Calculated properties

HSE run on Li₂Ba₂ThSe₅ (lithium barium thorium selenide) in C2/m finished: calculated bandgap energy = 2.15 eV
HSE run on Ba₂VO(PO₄)₂ in C2/c finished: calculated bandgap energy = 3.96 eV
HSE run on Ba₂B₆O₉(OH)₄ in P2₁ finished: calculated bandgap energy = 7.23 eV
HSE run on NaCa3Sb2H in Immm finished: calculated bandgap energy = 1.55 eV
HSE run on brenkite (Ca₂(CO₃)F₂) finished: calculated bandgap energy = 7.39 eV
r2SCAN+rVV10 run on C₁₂H₂₀CoN₆O₈S₂ in C2/m finished: calculated bandgap energy = 1.23 eV
HSE run on Ba₃RuO₆ (barium ruthenium oxide) in C2/m finished: calculated bandgap energy = 1.19 eV
r2SCAN+rVV10 run on GaPo in P-6m2 finished: calculated bandgap energy = 0.00 eV
HSE run on hafnium oxysulfide in P4/nmm finished: calculated bandgap energy = 1.99 eV
HSE run on Sr₁₀Mg₄FeMo₅O₃₀ in P-1 finished: calculated bandgap energy = 1.06 eV
r²SCAN run on Na₄ScNp₃N₈ (sodium scandium neptunium nitride) in C2/m finished: calculated bandgap energy = 0.00 eV
HSE run on KTlSe (potassium thallium selenide) in P2₁/m finished: calculated bandgap energy = 2.00 eV